DFT results

Formula; Space group; Theory; Result
HgPdP2O7; C2/c, #15; r2SCAN+rVV10; "mass density 5.46 g/cm^3; energy relative to competing phases 7 meV per atom; crystal binding energy relative to isolated atoms 4.64 eV atom⁻¹"
Tm3MgRh4; R-3m, #166; DFT-r2SCAN; "mass density 10.97 g/cm^3; energy relative to competing phases 2 meV per atom; density of states at the Fermi level 0.28 per eV per atom"
Ta3SiC; Cmcm, #63; DFT-r2SCAN; "mass density 13.68 g/cm^3; energy relative to competing phases 12 meV per atom; crystal binding energy relative to isolated atoms 7.87 eV atom⁻¹; density of states at the Fermi level 0.40 per eV per atom"
NbMo3; Fm-3m, #225; r2SCAN+rVV10; "mass density 9.87 g/cm^3; energy relative to competing phases -2 meV per atom; crystal binding energy relative to isolated atoms 6.28 eV atom⁻¹; density of states at the Fermi level 0.52 per eV per atom"
strontium gallium sulfide (SrGa2S4); Cccm, #66; r2SCAN+rVV10; "mass density 3.61 g/cm^3; energy relative to competing phases 14 meV per atom; crystal binding energy relative to isolated atoms 4.27 eV atom⁻¹"
pentabismuth heptaoxide nitrate (Bi5O7(NO3)); P2_1/c, #14; DFT-r2SCAN; "mass density 7.60 g/cm^3; energy relative to competing phases -39 meV per atom; crystal binding energy relative to isolated atoms 3.91 eV atom⁻¹"
Li4FeSi2O7; Cc, #9; r2SCAN+U; "mass density 2.94 g/cm^3; energy relative to competing phases 13 meV per atom"
CaLaMg; P4/nmm, #129; r2SCAN+rVV10; "mass density 3.32 g/cm^3; energy relative to competing phases 23 meV per atom; crystal binding energy relative to isolated atoms 2.81 eV atom⁻¹; density of states at the Fermi level 0.79 per eV per atom"